crystal	system	functional	remark	d_avg of the bonds involved in the stretching mode [Å]
α-cristobalite SiO2(101) with 4.9 single silanols per nm²	band of the Si-O stretch of OH bonded to Si (one mode per cell) at the reacting site after the step O-H* + Hf(NEt2)4 → O-Hf(NEt2)3* + HNEt2, 1.6 nm² cell	rev-vdW-DF2	the product may have lower forms	1.621